We ran r²SCAN shifted to the HSE06 gap on monoclinic BaBe2H6 in C2/c and found that its long-wavelength refractive index is 1.89, its electronic contribution to the dielectric constant is 3.57, its 589 nm refractive index is 1.94, its birefringence Δn at long wavelengths is 0.061, its birefringence Δn at 589 nm is 0.070 and its Abbe number is 26.